Pb2WMoO8 (I-4), (100) in-plane biaxial strain of +3%; PBE; c-axis length: 12.64 Å; density: 7.090 g/cm³; ⟨d_NN⟩: 1.931 Å; minimum first-shell coordination distance d_min of W: 1.800 Å; longest center-to-vertex distance in the W coordination polyhedron: 1.817 Å; out-of-plane strain ε_⊥ for the (100) orientation: -3.144 % [expt.: unstrained PbMo0.5W0.5O4 (alloy, tungstenian wulfenite (chillagite), I41/a): density = 7.5 g/cm³ (single crystal, natural mineral, specific gravity, W:Mo about 1:1)]
Mg3P2 (P-3m1); PBE+D3; formation energy per atom: -0.71 eV atom⁻¹ [expt.: Mg3P2 (Ia-3): formation enthalpy = -464 kJ/mol (298 K)]
ScAlO3 (Cm); PBE; directionally averaged hole effective mass (harmonic mean): 3.759 m₀
SnSiGe2 (Cm), uniaxially strained by +2% along [100]; LDA; lattice parameter a: 21.57 Å; unit-cell parameter b: 4.075 Å; c-axis length: 7.056 Å; density: 4.993 g/cm³; ⟨d_NN⟩: 2.454 Å; minimum first-shell coordination distance d_min of Sn: 2.570 Å